DFT results

Q: What does r2SCAN+U give for Co3LiGe2O8 (No. 15)?
A: The E_form is -1.67 eV atom⁻¹.

Task: estimate the optB86b-vdW result for ordered HgPdSe1.5S0.5 (No. 1).
Answer: E_form -0.23 eV atom⁻¹

Task: estimate the r²SCAN result for AlPd6Sc (No. 225).
Answer: E_form -0.73 eV atom⁻¹

Q: What does r2SCAN+U give for CsFeTiO4 (P63)?
A: The E_form is -2.45 eV atom⁻¹.

Task: estimate the r²SCAN result for PbSb2O6-type calcium metaantimonate.
Answer: E_form -2.07 eV atom⁻¹

Q: What does r²SCAN give for Ba2PrNbO6 (R-3)?
A: The E_form is -3.27 eV atom⁻¹.

Experiment gives K2O2 (orthorhombic, Cmce) a formation enthalpy of -495.8 kJ/mol (298 K).
Q: What does GGA-PBE give for K2O2 (potassium peroxide) (No. 64)?
A: The E_form is -1.05 eV atom⁻¹.

Q: What does r²SCAN give for Pd2BaH (No. 227)?
A: The E_form is -0.52 eV atom⁻¹.

Task: estimate the r²SCAN result for Sr3S2O11Te (No. 1).
Answer: E_form -2.27 eV atom⁻¹

Task: estimate the GGA-PBE result for CuCeCsTe3 (No. 63).
Answer: E_form -1.01 eV atom⁻¹

Task: estimate the r²SCAN result for Ti3IrN (Pm-3m).
Answer: E_form -1.22 eV atom⁻¹

Q: What does GGA-PBEsol give for AlTi2 (No. 194)?
A: The E_form is -0.30 eV atom⁻¹.

Task: estimate the r²SCAN result for VCsF3 (No. 194).
Answer: E_form -3.05 eV atom⁻¹

Experimentally, CaSO4·2H2O (C2/c) has a formation enthalpy of -2021.1 kJ/mol for CaSO4(H2O)2 (298.15 K).
Task: estimate the r2SCAN+rVV10 result for CaSO4·2H2O gypsum.
Answer: E_form -1.75 eV atom⁻¹

Q: What does r2SCAN+rVV10 give for NbSiO4 (No. 141)?
A: The E_form is -2.86 eV atom⁻¹.

Q: What does r2SCAN+rVV10 give for Fe3VS4 (Cc)?
A: The E_form is -0.70 eV atom⁻¹.